Calculated properties

An O atom (bonded to 1 In and 2 Zn at 1.90 to 1.99 Å) in low-density amorphous InGaZnO₄ (5.24 g/cm³) (defect-free, quenched sample 4) was studied in r2SCAN with semicore states (remark: such values missed their lab check; a learned potential made the glass), where its ¹⁷O quadrupole coupling C_Q (eQV_zz/h) equals 4.97 MHz.